Relaxed structures from a DFT study of interstitial Si near the interface of SiO2 on Si3N4

They can include metastable forms and reference structures, such as a clean host or a free molecule. Learned potentials proposed many of the starting structures, and made any amorphous part.

A periodic cell (H11N81O75Si98, charge -1, net moment 1 μB), relaxed in r2SCAN:
265
Lattice="11.3 0 0 0 11.3 0 0.0291 0.0511 25.4063" pbc="T T T"
O 6.306 10.135 0.115
Si 6.871 8.612 0.231
N 1.801 6.47 0.337
Si 3.216 9.724 0.283
O 10.501 10.584 0.32
O 8.976 5.915 0.377
N 10.72 7.859 0.419
Si 9.643 2.247 0.677
O 4.974 5.93 0.808
N 4.19 8.367 0.805
O 11.099 2.939 0.92
N 1.674 9.267 0.853
Si 1.164 2.002 1.061
Si 6.106 4.811 1.101
N 3.782 11.145 1.058
N 8.317 3.101 1.27
Si 3.474 3.826 1.326
Si 5.515 10.915 1.255
Si 10.011 6.618 1.405
N 6.27 1.047 1.587
O 2.564 2.53 1.679
N 5.083 3.518 1.73
N 9.266 0.867 1.822
N 6.633 7.963 1.82
Si 10.621 11.123 1.883
N 11.21 5.509 1.986
Si 1.532 6.136 1.959
Si 7.779 1.6 2.055
N 0.68 0.876 2.218
N 2.713 4.959 2.331
N 7.111 5.287 2.433
Si 5.039 8.421 2.368
Si 1.315 9.193 2.558
Si 5.524 2.156 2.712
Si 8.048 3.897 2.783
N 10.989 9.762 2.842
N 5.219 10.065 2.776
N 9.161 7.12 2.888
H 10.28 9.042 2.937
Si 3.767 11.025 2.863
Si 7.406 6.932 2.952
N 1.496 7.547 3.064
N 7.083 2.55 3.386
Si 10.992 4.619 3.444
H 3.632 6.909 3.489
N 2.398 10.186 3.485
N 4.318 1.265 3.619
N 0.886 3.426 3.74
N 9.501 3.852 3.713
N 4.422 7.501 3.695
Si 0.717 1.693 3.834
Si 2.392 4.245 3.853
H 9.727 1.857 4.102
N 10.473 1.27 4.442
Si 9.679 6.731 4.526
N 11.184 6.009 4.621
N 6.847 7.396 4.576
N 2.441 5.676 4.726
Si 1.369 6.929 4.724
N 1.978 1.139 4.894
N 3.451 3.526 4.986
Si 3.543 1.862 5.104
N 8.458 5.566 5.093
Si 1.925 10.708 5.084
H 7.402 2.489 5.175
Si 5.27 7.219 5.167
Si 9.04 4.026 5.435
N 0.357 10.387 5.642
Si 10.304 0.287 5.772
N 9.293 7.786 5.835
N 8.064 2.721 5.922
Si 7.813 6.854 5.917
Si 3.34 4.997 5.956
N 4.903 5.667 6.012
N 1.889 7.709 6.209
N 3.134 10.138 6.195
H 10.871 5.019 6.32
H 5.611 10.691 6.349
N 8.938 10.679 6.285
N 10.21 4.306 6.603
N 5.107 8.276 6.571
N 4.214 1.534 6.668
Si 3.396 8.528 6.798
Si 9.32 9.083 6.895
Si 4.349 11.126 6.937
N 10.787 0.829 7.29
N 2.315 5.184 7.36
Si 5.831 5.268 7.431
N 7.044 6.548 7.394
Si 0.404 10.618 7.354
Si 7.507 2.474 7.527
N 6.098 3.541 7.637
Si 1.86 6.804 7.747
N 7.733 9.146 7.752
Si 8.019 10.881 7.792
N 6.837 0.861 7.915
Si 6.374 8.125 7.883
N 10.789 9.282 7.927
N 1.704 0.179 8.086
Si 4.701 2.559 8.081
N 0.63 3.146 8.197
Si 10.292 3.779 8.188
N 3.208 7.696 8.328
Si 0.612 1.479 8.361
N 9.006 2.664 8.399
Si 1.973 4.07 8.607
N 4.285 10.822 8.663
N 4.95 5.56 8.848
N 3.288 3.103 8.866
N 0.584 6.956 8.911
Si 5.704 0.383 9.244
N 8.912 11.123 9.231
Si 0.246 8.608 9.29
Si 2.651 10.935 9.395
Si 9.508 1.419 9.499
N 10.206 4.855 9.53
Si 4.344 7.03 9.461
N 5.69 8.154 9.509
H 5.312 4.993 9.609
N 5.118 1.874 9.69
N 1.716 9.532 9.842
N 11.182 1.226 9.898
N 1.68 4.845 10.118
H 9.436 4.652 10.158
Si 0.213 5.747 10.169
Si 3.583 2.292 10.403
N 6.509 10.726 10.354
N 2.492 0.945 10.618
Si 8.104 11.319 10.763
N 8.546 1.697 10.852
N 10.895 8.702 10.871
Si 5.976 9.179 10.893
N 3.855 6.474 11.022
H 8.754 7.101 11.019
Si 0.759 0.884 11.325
Si 2.878 5.023 11.318
Si 1.176 9.215 11.446
N 3.548 3.464 11.699
N 11.13 6.279 11.796
Si 9.931 7.576 11.758
N 4.568 9.102 11.929
O 7.176 8.963 12.005
N 0.948 10.68 12.232
Si 3.771 7.606 12.319
Si 9.235 1.611 12.429
N 2.039 8.017 12.393
N 8.695 11.104 12.392
N 11.046 1.75 12.461
O 2.163 5.408 12.738
Si 1.108 6.624 12.905
O 5.451 4.6 13.037
Si 7.478 10.194 13.119
N 6.034 11.168 13.164
Si 4.254 3.51 13.325
N 9.563 8.193 13.319
Si 4.66 10.162 13.332
O 3.28 10.952 13.46
H 10.192 8.946 13.583
O 4.742 2.037 13.708
Si 8.4 3.367 13.71
Si 1.715 10.739 13.741
N 4.58 6.953 13.76
Si 5.968 5.877 13.915
O 7.315 6.841 13.883
Si 0.128 1.873 14.102
Si 6.047 1.242 14.232
O 7.234 2.264 14.365
O 1.238 0.754 14.484
O 0.837 3.255 14.531
O 0.751 6.903 14.475
Si 8.322 7.996 14.497
O 3.345 3.879 14.666
O 1.342 9.481 14.673
N 7.559 9.544 14.725
N 4.84 9.428 14.9
O 10.23 1.492 15.134
Si 4.44 7.83 15.239
O 6.199 5.139 15.348
Si 1.426 8.053 15.421
Si 2.075 3.408 15.572
O 5.982 0.457 15.676
Si 6.19 10.129 15.712
O 2.939 7.646 15.788
O 9.002 7.759 15.95
O 2.313 1.999 16.404
O 5.491 7.324 16.39
O 1.519 4.525 16.645
Si 10.177 1.823 16.702
Si 6.269 5.936 16.741
O 10.433 5.864 16.882
O 0.738 8.268 16.865
O 10.454 3.353 17.075
O 8.702 1.43 17.183
Si 9.203 6.827 17.245
O 6.121 9.835 17.329
Si 0.055 4.644 17.37
O 7.736 6.129 17.412
Si 1.642 0.93 17.47
O 0.038 0.993 17.46
O 1.936 10.598 17.474
O 5.419 5.046 17.749
Si 1.185 9.268 18.071
O 4.675 2.707 18.401
Si 7.943 1.722 18.559
O 7.257 3.191 18.597
Si 5.779 3.844 18.742
O 9.588 7.561 18.66
Si 5.812 10.692 18.673
O 4.358 0.085 18.843
O 6.812 0.63 18.769
O 11.082 9.722 18.754
O 2.253 1.503 18.861
O 0.248 4.818 18.956
O 2.078 8.391 19.145
Si 3.829 1.578 19.194
Si 9.957 8.869 19.547
O 9.018 1.489 19.742
O 8.559 9.631 19.811
O 6.018 9.784 20.013
O 5.715 4.576 20.184
O 3.815 6.534 20.172
Si 2.467 7.431 20.41
Si 0.651 4.893 20.499
O 3.949 2.104 20.721
O 1.809 3.782 20.727
O 1.258 6.388 20.78
Si 7.369 9.83 20.904
Si 4.818 5.596 21.061
O 10.597 8.735 21.052
Si 8.947 0.974 21.27
O 10.625 4.533 21.407
Si 3.116 3.237 21.513
O 10.236 0.06 21.619
O 7.65 11.31 21.561
O 2.826 8.388 21.685
O 3.952 4.555 21.966
O 5.775 6.529 21.954
O 7.31 8.677 22.044
O 8.934 2.378 22.085
Si 10.837 9.95 22.128
O 1.119 10.247 22.357
Si 10.017 3.507 22.531
O 2.649 2.451 22.822
Si 6.807 7.364 22.871
Si 2.176 9.166 22.934
O 11.266 2.628 23.044
O 8.073 6.421 23.27
O 10.133 9.454 23.493
Si 1.397 2.91 23.696
O 9.315 4.269 23.781
O 1.431 4.595 23.762
O 1.259 8.116 23.772
O 3.672 6.531 23.998
O 3.221 9.782 24.031
N 6.11 7.759 24.39
Si 8.309 5.336 24.464
Si 2.533 5.489 24.573
H 9.546 1.783 24.725
O 1.523 1.842 24.914
O 6.888 4.758 25.036
Si 4.693 7.16 25.131
Si 9.961 9.264 25.081
O 3.354 4.226 25.18
O 8.443 8.874 25.34
Si 1.073 7.982 25.368

A periodic cell (H11N81O75Si98, charge +1, net moment 1 μB), relaxed in r2SCAN:
265
Lattice="11.3 0 0 0 11.3 0 0.0291 0.0511 25.4063" pbc="T T T"
O 6.294 10.152 0.12
Si 6.859 8.631 0.228
N 1.791 6.489 0.332
Si 3.205 9.748 0.294
O 10.485 10.598 0.319
O 8.98 5.911 0.374
N 10.709 7.876 0.412
Si 9.63 2.261 0.678
O 4.961 5.944 0.801
N 4.178 8.384 0.805
O 11.082 2.959 0.929
N 1.663 9.286 0.858
Si 1.147 2.023 1.062
Si 6.094 4.825 1.092
N 3.769 11.165 1.072
N 8.298 3.111 1.265
Si 3.463 3.841 1.321
Si 5.503 10.93 1.261
Si 10.004 6.63 1.399
N 6.256 1.06 1.596
O 2.548 2.548 1.679
N 5.071 3.532 1.727
N 9.256 0.884 1.831
N 6.623 7.98 1.82
Si 10.608 11.136 1.881
N 11.204 5.526 1.985
Si 1.525 6.152 1.953
Si 7.766 1.612 2.056
N 0.664 0.894 2.223
N 2.707 4.979 2.332
N 7.098 5.301 2.428
Si 5.026 8.436 2.364
Si 1.299 9.209 2.559
Si 5.512 2.174 2.712
Si 8.032 3.91 2.773
N 5.204 10.076 2.784
Si 7.394 6.944 2.944
N 9.15 7.124 2.892
H 10.266 9.057 2.932
N 10.975 9.779 2.85
Si 3.755 11.037 2.868
N 1.481 7.562 3.065
N 7.071 2.566 3.392
Si 10.98 4.63 3.433
H 3.627 6.911 3.48
N 2.381 10.201 3.494
N 4.303 1.281 3.626
N 0.877 3.442 3.742
N 9.488 3.864 3.704
N 4.407 7.514 3.693
Si 0.703 1.712 3.831
Si 2.381 4.261 3.848
H 9.704 1.832 4.073
N 10.463 1.298 4.464
Si 9.664 6.733 4.526
N 11.17 6.014 4.628
N 6.838 7.397 4.581
N 2.425 5.69 4.73
Si 1.349 6.94 4.714
N 1.957 1.157 4.908
N 3.436 3.541 4.992
Si 3.526 1.878 5.096
N 8.452 5.563 5.119
Si 1.905 10.727 5.082
H 7.396 2.478 5.167
Si 5.256 7.23 5.156
Si 9.032 4.015 5.418
N 0.338 10.412 5.664
Si 10.288 0.309 5.782
N 9.277 7.791 5.846
N 8.055 2.711 5.923
Si 7.798 6.853 5.921
Si 3.322 5.008 5.952
N 4.883 5.683 6.019
N 1.865 7.722 6.21
N 3.107 10.153 6.207
H 10.891 4.962 6.292
H 5.599 10.701 6.349
N 8.927 10.69 6.296
N 10.219 4.259 6.582
N 5.087 8.288 6.573
N 4.195 1.546 6.675
Si 3.373 8.539 6.787
Si 9.302 9.086 6.896
Si 4.332 11.137 6.924
N 10.749 0.837 7.33
N 2.294 5.194 7.369
Si 5.813 5.284 7.425
N 7.027 6.562 7.406
Si 0.383 10.627 7.365
Si 7.485 2.486 7.517
N 6.083 3.555 7.64
Si 1.84 6.817 7.738
N 7.713 9.16 7.77
Si 7.994 10.888 7.774
N 6.82 0.868 7.924
Si 6.349 8.138 7.872
N 10.768 9.298 7.952
N 1.683 0.19 8.108
Si 4.686 2.573 8.067
N 0.613 3.149 8.235
Si 10.277 3.78 8.177
N 3.182 7.714 8.328
Si 0.596 1.486 8.37
N 8.968 2.686 8.434
Si 1.96 4.079 8.608
N 4.273 10.836 8.663
N 4.93 5.568 8.848
N 3.276 3.113 8.877
N 0.587 6.976 8.939
Si 5.681 0.399 9.233
N 8.871 11.147 9.245
Si 0.242 8.623 9.299
Si 4.315 7.038 9.442
Si 2.654 10.939 9.388
Si 9.495 1.431 9.492
N 10.211 4.851 9.523
N 5.652 8.171 9.511
H 5.299 5.008 9.608
N 5.118 1.892 9.694
N 11.168 1.226 9.931
N 1.715 9.553 9.866
H 9.309 4.908 9.972
N 1.66 4.834 10.137
Si 0.205 5.753 10.167
Si 3.593 2.313 10.398
N 6.456 10.744 10.384
N 2.501 0.957 10.639
Si 8.046 11.303 10.738
N 8.55 1.69 10.909
N 10.9 8.725 10.892
Si 5.911 9.188 10.885
N 3.838 6.48 11.017
H 8.748 7.137 11.021
Si 0.807 0.846 11.298
Si 2.866 5.03 11.316
Si 1.186 9.211 11.46
N 3.587 3.486 11.712
N 11.106 6.279 11.805
Si 9.934 7.598 11.757
N 4.5 9.132 11.946
O 7.106 8.933 12.004
Si 3.753 7.599 12.311
N 0.973 10.679 12.268
Si 9.334 1.369 12.355
N 2.026 8.004 12.412
N 8.663 11.023 12.386
N 11.054 1.698 12.491
O 2.154 5.4 12.746
Si 1.092 6.611 12.908
O 5.604 4.589 12.997
Si 7.42 10.121 13.129
N 6.001 11.136 13.197
Si 4.349 3.554 13.294
N 9.553 8.218 13.319
Si 4.581 10.164 13.36
H 10.216 8.93 13.612
O 3.24 11.044 13.587
O 4.872 2.101 13.721
N 4.603 6.922 13.734
O 7.388 6.789 13.834
Si 1.675 10.699 13.808
Si 6.002 5.891 13.902
Si 0.21 1.886 14.093
Si 8.681 2.737 14.097
Si 6.001 1.141 14.304
O 1.027 3.2 14.439
O 0.723 6.862 14.482
Si 8.334 7.976 14.504
O 0.963 0.588 14.639
O 7.316 2.057 14.561
O 3.468 3.928 14.661
O 1.387 9.401 14.692
N 7.501 9.492 14.74
N 4.766 9.381 14.902
O 10.095 2.016 15.076
Si 4.425 7.764 15.228
O 6.304 5.111 15.308
Si 1.432 7.975 15.449
Si 2.212 3.403 15.555
O 5.881 0.377 15.729
Si 6.112 10.04 15.75
O 2.94 7.513 15.784
O 9.029 7.744 15.943
O 2.425 1.941 16.29
O 5.54 7.283 16.326
O 1.56 4.474 16.613
Si 6.32 5.902 16.718
Si 10.198 1.95 16.793
O 10.468 5.845 16.835
O 0.763 8.22 16.89
O 8.715 1.514 17.137
O 0.084 0.976 17.184
Si 9.246 6.819 17.248
O 10.529 3.399 17.31
Si 1.7 0.895 17.365
Si 0.155 4.72 17.428
O 7.785 6.094 17.389
O 6.037 9.751 17.354
O 1.943 10.569 17.431
O 5.435 5.015 17.689
Si 1.189 9.252 18.086
O 4.645 2.714 18.38
Si 7.918 1.706 18.545
O 6.818 0.579 18.637
O 7.227 3.166 18.586
O 9.631 7.553 18.648
Si 5.755 3.842 18.735
O 11.072 9.737 18.716
Si 5.775 10.67 18.679
O 4.337 0.099 18.833
O 2.221 1.521 18.762
O 0.397 5.032 18.965
Si 3.791 1.589 19.176
O 2.076 8.408 19.173
Si 9.962 8.879 19.545
O 9.022 1.446 19.68
O 8.542 9.604 19.786
O 6.004 9.807 20.029
O 5.703 4.604 20.15
O 3.821 6.561 20.183
Si 2.494 7.475 20.464
Si 0.691 4.971 20.551
O 3.894 2.103 20.695
O 1.814 3.817 20.719
O 1.295 6.447 20.9
Si 7.371 9.834 20.905
O 10.612 8.759 21.036
Si 4.823 5.614 21.066
Si 8.961 0.984 21.242
O 10.629 4.57 21.37
Si 3.106 3.252 21.52
O 7.657 11.33 21.519
O 10.245 0.072 21.587
O 2.875 8.458 21.701
O 5.793 6.537 21.946
O 8.948 2.413 22.001
O 3.972 4.553 21.957
O 7.312 8.693 22.046
Si 10.846 9.97 22.128
O 1.125 10.276 22.347
Si 10.017 3.538 22.501
O 2.638 2.465 22.822
Si 6.808 7.38 22.88
Si 2.188 9.212 22.949
O 11.261 2.656 23.013
O 8.078 6.447 23.275
O 10.129 9.479 23.483
Si 1.383 2.93 23.695
O 9.296 4.281 23.747
O 1.422 4.617 23.743
O 1.265 8.154 23.77
O 3.662 6.546 23.988
O 3.22 9.832 24.046
N 6.097 7.777 24.386
Si 8.304 5.347 24.459
Si 2.52 5.508 24.568
H 9.543 1.796 24.725
O 1.495 1.864 24.911
O 6.88 4.776 25.029
Si 4.68 7.176 25.127
Si 9.948 9.279 25.074
O 3.332 4.24 25.177
O 8.429 8.884 25.321
Si 1.065 8.004 25.365

A periodic cell (H11N81O75Si98, charge +2), relaxed in r2SCAN:
265
Lattice="11.3 0 0 0 11.3 0 0.0291 0.0511 25.4063" pbc="T T T"
O 6.299 10.17 0.134
Si 6.87 8.652 0.233
N 1.79 6.49 0.326
Si 3.21 9.756 0.309
O 10.5 10.608 0.314
O 9.019 5.889 0.351
N 10.711 7.883 0.401
Si 9.624 2.266 0.682
O 4.988 5.944 0.775
N 4.184 8.386 0.803
O 11.077 2.962 0.928
N 1.668 9.287 0.868
Si 1.147 2.031 1.057
Si 6.119 4.82 1.069
N 3.769 11.17 1.09
N 8.292 3.113 1.276
Si 3.474 3.845 1.314
Si 5.504 10.935 1.28
Si 10.013 6.629 1.392
N 6.259 1.061 1.616
O 2.552 2.555 1.665
N 5.084 3.534 1.714
N 9.258 0.885 1.826
N 6.63 7.989 1.818
Si 10.614 11.139 1.878
N 11.208 5.523 1.989
Si 1.528 6.148 1.95
Si 7.769 1.613 2.071
N 0.669 0.898 2.219
N 2.719 4.981 2.329
N 7.108 5.304 2.415
Si 5.029 8.435 2.363
Si 1.298 9.206 2.566
Si 5.513 2.181 2.721
Si 8.032 3.912 2.786
N 5.201 10.071 2.798
Si 7.394 6.944 2.937
N 9.151 7.119 2.889
H 10.262 9.064 2.936
N 10.974 9.783 2.851
Si 3.752 11.035 2.882
N 1.473 7.556 3.067
N 7.072 2.571 3.411
Si 10.98 4.624 3.437
H 3.628 6.892 3.452
N 2.377 10.195 3.509
N 4.299 1.283 3.632
N 0.879 3.438 3.736
N 9.491 3.854 3.719
N 4.402 7.498 3.677
Si 0.703 1.709 3.828
Si 2.384 4.256 3.841
H 9.708 1.839 4.065
N 10.46 1.298 4.459
Si 9.656 6.722 4.525
N 11.159 6 4.637
N 6.827 7.385 4.578
N 2.415 5.681 4.732
Si 1.336 6.928 4.71
N 1.948 1.151 4.914
N 3.43 3.533 4.994
Si 3.516 1.871 5.098
N 8.441 5.549 5.117
Si 5.241 7.214 5.143
Si 1.885 10.723 5.089
H 7.414 2.45 5.196
Si 9.031 4.009 5.436
N 0.319 10.413 5.677
Si 10.274 0.314 5.779
Si 7.784 6.838 5.916
N 9.264 7.777 5.85
N 8.065 2.697 5.957
Si 3.306 4.994 5.954
N 4.864 5.673 6.021
N 1.841 7.706 6.211
N 3.064 10.147 6.239
H 10.866 4.964 6.348
N 8.915 10.682 6.286
H 5.561 10.678 6.396
N 10.182 4.271 6.637
N 5.06 8.277 6.555
N 4.171 1.534 6.686
Si 3.346 8.524 6.785
Si 9.287 9.077 6.893
Si 4.288 11.129 6.946
N 10.72 0.848 7.329
N 2.274 5.172 7.377
Si 5.792 5.273 7.424
N 7.006 6.554 7.402
Si 0.353 10.636 7.376
Si 7.463 2.487 7.539
N 6.061 3.542 7.649
Si 1.817 6.797 7.732
Si 6.326 8.134 7.842
N 7.696 9.164 7.773
Si 7.983 10.894 7.753
N 6.799 0.863 7.929
N 10.751 9.293 7.967
Si 4.671 2.551 8.073
N 1.623 0.204 8.163
Si 10.247 3.792 8.232
N 0.579 3.153 8.29
N 3.153 7.696 8.326
Si 0.524 1.492 8.406
N 8.912 2.719 8.524
Si 1.953 4.061 8.624
N 4.225 10.834 8.688
N 4.898 5.537 8.848
N 3.261 3.083 8.886
N 0.584 6.956 8.96
Si 5.66 0.371 9.228
N 8.865 11.188 9.225
Si 0.232 8.606 9.305
Si 4.285 7.01 9.425
Si 2.612 10.946 9.418
N 5.609 8.141 9.464
Si 9.398 1.486 9.606
N 10.219 4.84 9.591
H 5.288 4.99 9.608
N 5.103 1.86 9.714
N 1.694 9.549 9.891
N 11.086 1.282 10.001
H 9.304 5.014 9.984
N 1.691 4.811 10.174
Si 0.238 5.732 10.197
N 6.447 10.658 10.331
Si 3.576 2.293 10.404
N 2.437 0.974 10.682
Si 8.025 11.185 10.688
Si 5.857 9.128 10.828
N 10.892 8.695 10.906
N 8.433 1.59 11.045
N 3.844 6.487 11.03
H 8.785 7.048 11.038
Si 0.72 0.843 11.333
Si 2.909 5.018 11.346
Si 1.163 9.21 11.476
N 3.659 3.465 11.722
N 11.155 6.248 11.844
Si 9.966 7.537 11.763
O 7.033 8.727 11.932
N 4.457 9.166 11.909
Si 3.747 7.626 12.306
N 0.928 10.684 12.302
N 8.686 10.758 12.278
N 2.026 8.018 12.431
Si 9.16 1.107 12.467
N 10.792 1.623 12.642
O 2.224 5.404 12.791
O 5.623 4.727 12.934
Si 1.138 6.604 12.938
Si 7.441 9.883 13.022
N 6.083 11.033 13.04
Si 4.522 3.546 13.236
N 9.588 8.167 13.318
Si 4.581 10.212 13.304
H 10.2 8.945 13.547
O 3.251 11.122 13.549
O 5.462 2.27 13.602
N 4.654 7.043 13.743
Si 1.687 10.729 13.817
O 8.11 1.611 13.868
Si 6.001 5.961 13.915
O 7.465 6.724 13.916
Si 6.401 1.069 13.982
Si 0.175 1.89 14.134
O 1.132 3.142 14.332
O 0.803 6.865 14.521
Si 8.426 7.911 14.54
O 3.611 3.696 14.62
O 0.923 0.579 14.662
O 1.466 9.429 14.717
N 7.563 9.414 14.679
N 4.829 9.533 14.89
Si 8.507 2.785 15.175
Si 4.501 7.899 15.233
O 10.22 2.166 15.27
O 6.153 5.157 15.333
O 6.39 0.502 15.503
Si 2.289 3.31 15.492
Si 1.508 7.997 15.464
Si 6.262 10.124 15.652
O 3.034 7.608 15.812
O 9.163 7.728 15.964
O 2.421 1.865 16.285
O 5.636 7.413 16.315
O 1.637 4.421 16.523
Si 6.317 5.981 16.718
O 10.484 5.693 16.84
O 0.824 8.182 16.905
O 8.765 1.752 17.041
Si 10.392 1.96 16.982
Si 9.318 6.755 17.247
O 0.127 0.825 17.276
O 7.826 6.08 17.313
O 6.117 9.908 17.251
Si 1.77 0.824 17.41
Si 0.321 4.726 17.465
O 2.03 10.512 17.483
O 10.812 3.317 17.633
O 5.441 5.169 17.762
Si 1.246 9.198 18.119
O 4.657 2.813 18.367
O 6.882 0.672 18.525
Si 7.933 1.831 18.519
O 7.241 3.274 18.544
Si 5.839 10.757 18.612
O 9.703 7.47 18.654
O 11.117 9.678 18.721
O 4.411 0.193 18.764
O 2.267 1.533 18.771
Si 5.755 3.946 18.75
O 0.649 5.214 18.937
Si 3.839 1.658 19.17
O 2.127 8.373 19.208
Si 10.004 8.817 19.545
O 9.107 1.483 19.551
O 8.577 9.545 19.73
O 6.063 9.868 19.935
O 5.748 4.615 20.199
O 3.865 6.557 20.227
Si 2.555 7.483 20.524
Si 0.792 5.02 20.55
O 3.963 2.135 20.695
O 1.894 3.843 20.7
Si 7.414 9.846 20.842
O 1.362 6.473 21.009
O 10.625 8.73 21.045
Si 9.04 1.001 21.142
Si 4.864 5.623 21.122
O 10.691 4.579 21.278
O 7.718 0.068 21.384
O 10.296 0.061 21.489
Si 3.157 3.263 21.541
O 2.943 8.496 21.729
O 9.012 2.439 21.872
O 4.025 4.551 22.008
O 5.839 6.558 21.968
O 7.307 8.744 22.013
Si 10.871 9.969 22.11
O 1.147 10.279 22.322
Si 10.055 3.569 22.429
O 2.648 2.455 22.809
Si 6.839 7.431 22.888
O 11.279 2.681 22.973
Si 2.212 9.237 22.964
O 8.12 6.516 23.28
O 10.135 9.525 23.468
O 9.292 4.312 23.645
Si 1.394 2.94 23.682
O 1.444 4.625 23.719
O 1.28 8.18 23.773
O 3.67 6.562 23.983
O 3.227 9.869 24.062
Si 8.33 5.368 24.425
N 6.107 7.811 24.382
Si 2.531 5.519 24.563
H 9.532 1.828 24.716
O 1.485 1.878 24.9
O 6.911 4.788 24.999
Si 4.695 7.188 25.119
Si 9.957 9.294 25.064
O 3.34 4.248 25.169
O 8.436 8.904 25.305
Si 1.071 8.012 25.367
